Calculated properties

Formula	Space group	System	Method	Remark	Result
Sc2Bi	P4/nmm	-	r²SCAN	-	density of states N(E) averaged over approximately EF ± 0.4 eV 0.840 states/eV per atom
Hf5TiC3N3	P3m1, no. 156	B-for-C substitution (site 1 of 3), 1 in 9	HSE06	-	density of states N(E) averaged over approximately EF ± 0.4 eV 0.188 states/eV per atom
SnSiGe2	P3m1	neutral Ge-on-Si antisite (next to 1 Ge and 3 Sn), 32-atom cell	LDA	-	density of states N(E) averaged over approximately EF ± 0.4 eV 0.096 states/eV per atom
AuIn2	Fm-3m, no. 225	Ir-for-In substitution, 1 in 16	LDA	doubtful	density of states N(E) averaged over approximately EF ± 0.4 eV 0.407 states/eV per atom
AuCu5Zn2	Pbam, no. 55	neutral Cu monovacancy (site 2 of 3), 32-atom cell	GGA-PBEsol	-	density of states N(E) averaged over approximately EF ± 0.4 eV 0.294 states/eV per atom
A15 V3Au	Pm-3n	Sb substituting for Au, 12.5% Sb	MS-B86bl	-	density of states N(E) averaged over approximately EF ± 0.4 eV 1.255 states/eV per atom
Ca5Cu2Cd	Fmmm	Na substituting for Ca (9-fold site), 1 in 20	HSE06	-	density of states N(E) averaged over approximately EF ± 0.4 eV 0.541 states/eV per atom
FeCu4S4	I-42m, no. 121	Sn-for-Fe substitution, 1 in 4	r²SCAN	-	density of states N(E) averaged over approximately EF ± 0.4 eV 0.334 states/eV per atom; spin polarisation near the Fermi level 48.18 %; total magnetic moment per cell 12 Bohr magnetons; max. atomic spin moment ms 3.294 Bohr magnetons